Computed values

Crystal; System; Method; Remark; log10(s_r) at 300 °C, with s_r the reactive sticking coefficient without blocking by the layer
dissociation of adsorbed CH₃CH(CH₃)OH into adsorbed CH₃CH(CH₃)O and H on Cl-precovered Ru(0001) (5.9 Cl atoms per nm²); lateral cell area: 1.02 nm²; harmonic transition-state theory on r2SCAN+rVV10//rev-vdW-DF2; "the same calculation in rev-vdW-DF2 missed its lab check on clean surfaces' barriers; any barrier to entering the layer is left out; may be too fast, as any rise to the separated fragments isn't counted"; -2.3